DFT results

formula  space group  case  functional  result  observed
MgH2SO5  C2/c  -  HSE03  calculated min. direct gap 7.359 eV  -
HgCd2S3 (mercury cadmium sulfide)  No. 186  -  MACE-MPA-0 (machine-learned potential)  volume 26.6 Å³ per atom  -
Li4SrSe2I2  P4/mmm  -  LDA (VWN)  harmonic mean of the directional hole effective masses 0.648 m₀  -
3R-MoS2  R3m  -3% biaxial strain in the (0001) plane  PBE+D3(BJ)  lattice parameter a 3.057 Å; cell parameter along the c axis 18.26 Å; density 5.395 g/cm³; average nearest-neighbor distance 2.380 Å; shortest S nearest-neighbour distance 2.380 Å; maximum first-shell bond length around sulfur 2.381 Å  unstrained MoS2 (3R, R3m): a = 3.163, c = 18.37 Å (single crystal), density = 5.0098 g/cm³ (single crystal)